Calculations on an adatom of O on free-standing monolayer 2H-MoS2 with rev-vdW-DF2 yield a most stable charge with Fermi level in mid gap of 0.00 e. Calculations on interstitial Fe inside the layer in free-standing monolayer 2H-WSe2 with r²SCAN+rVV10 yield a most stable charge with Fermi level in mid gap of 0.00 e.